{"compound": "gas-phase dissociative ionization e⁻ + Ru(CO)4(NMe3) → Ru(CO)3(NMe3)⁺ + CO + 2 e⁻", "method": "PBE0-D3(BJ)//ωB97X-D3(BJ)", "remark": "not checked against measurements", "thermochemical reaction threshold ΔE(0 K) [eV]": 7.87}
{"compound": "gas-phase dissociative electron attachment e⁻ + FeMe2 → FeMe⁻ + CH3", "method": "PBE0-D3(BJ)//ωB97X-D3(BJ)", "remark": "not checked against measurements", "thermochemical reaction threshold ΔE(0 K) [eV]": 1.79}